Simulation summary

CsZnBr3 (space group C2/m) was studied in HSE06, on the structure from r2SCAN+rVV10, where its ion-clamped dielectric constant from the HSE06 hybrid functional equals 2.95.

monoclinic Cd1 Cu2 Ge1 S3 Te1 (space group No. 8) was studied in HSE06, on the structure from r2SCAN, where its ion-clamped dielectric constant from the HSE06 hybrid functional equals 7.68.

monoclinic Cr1 Fe3 O16 V4 (space group No. 10) was studied in HSE06, on the structure from r2SCAN+U, where its ion-clamped dielectric constant from the HSE06 hybrid functional equals 4.71.

tetragonal Al2 Ge1 Te1 (space group No. 122) was studied in HSE06, on the structure from HSEsol, where its ion-clamped dielectric constant from the HSE06 hybrid functional equals 9.80.

wolframite-type ScTaO<sub>4</sub> was studied in HSE06, on the structure from r2SCAN, where its ion-clamped dielectric constant from the HSE06 hybrid functional equals 4.32.

Within HSE06, on the structure from r2SCANh, ZnAlSbTe (space group R3m) is found to have an ion-clamped dielectric constant from the HSE06 hybrid functional of 8.66.

orthorhombic Ge2 O3 Sr1 (space group No. 63) was studied in HSE06, on the structure from r2SCAN+rVV10, where its ion-clamped dielectric constant from the HSE06 hybrid functional equals 4.13.

triclinic Cd1 Ge2 O5 (space group No. 2) was studied in HSE06, on the structure from r2SCAN+rVV10, where its ion-clamped dielectric constant from the HSE06 hybrid functional equals 3.70.

Within HSE06, on the structure from r2SCAN, hexagonal Be1 Li1 Sb1 (space group No. 186) is found to have an ion-clamped dielectric constant from the HSE06 hybrid functional of 11.51.

Within HSE06, on the structure from r2SCANh, tetragonal Ba3 In2 O6 (space group No. 139) is found to have an ion-clamped dielectric constant from the HSE06 hybrid functional of 3.94.

Within HSE06, on the structure from r2SCAN, monoclinic Gd2 Ni2 O5 (space group No. 15) is found to have an ion-clamped dielectric constant from the HSE06 hybrid functional of 4.84.

Within HSE06, on the structure from r2SCAN, Gd<sub>3</sub>Ga<sub>5</sub>O<sub>12</sub> garnet is found to have an ion-clamped dielectric constant from the HSE06 hybrid functional of 3.75.

Within HSE06, on the structure from r2SCAN, orthorhombic O5 Sr1 Ti2 (space group No. 63) is found to have an ion-clamped dielectric constant from the HSE06 hybrid functional of 4.71.

Within HSE06, on the structure from r2SCAN, trigonal Nb2 O7 Tl4 (space group No. 164) is found to have an ion-clamped dielectric constant from the HSE06 hybrid functional of 4.28.

Within HSE06, on the structure from r2SCAN+rVV10, hexagonal Cs1 I3 Mg1 (space group No. 194) is found to have an ion-clamped dielectric constant from the HSE06 hybrid functional of 3.47.

ilmenite-type MgGeO3 (space group R-3) was studied in HSE06, on the structure from r2SCAN, where its ion-clamped dielectric constant from the HSE06 hybrid functional equals 3.30.

tetragonal ordered Ge<sub>0.5</sub>Si<sub>0.5</sub>O<sub>2</sub> (space group No. 82) was studied in HSE06, on the structure from r2SCAN, where its ion-clamped dielectric constant from the HSE06 hybrid functional equals 2.31.

Within HSE06, on the structure from r2SCAN+rVV10, Sb2TeS2 (space group R-3m) is found to have an ion-clamped dielectric constant from the HSE06 hybrid functional of 19.28.

Within HSE06, on the structure from r2SCAN, AgGaSnSe4 (space group I-4) is found to have an ion-clamped dielectric constant from the HSE06 hybrid functional of 6.83.

Within HSE06, on the structure from r2SCAN, LiScO2 (space group I41/amd) is found to have an ion-clamped dielectric constant from the HSE06 hybrid functional of 3.70.

Within HSE06, on the structure from r2SCAN, tetragonal Ba5 Bi2 O2 (space group No. 123) is found to have an ion-clamped dielectric constant from the HSE06 hybrid functional of 7.97.

tetragonal Li2 O4 Te1 (space group No. 91) was studied in HSE06, on the structure from r2SCANh, where its ion-clamped dielectric constant from the HSE06 hybrid functional equals 3.03.

orthorhombic Fe1 O7 Sb1 Y2 (space group No. 74) was studied in HSE06, on the structure from r2SCAN+U, where its ion-clamped dielectric constant from the HSE06 hybrid functional equals 4.20.

Within HSE06, on the structure from r2SCAN, NaCuZrS3 (space group Cmcm) is found to have an ion-clamped dielectric constant from the HSE06 hybrid functional of 6.87.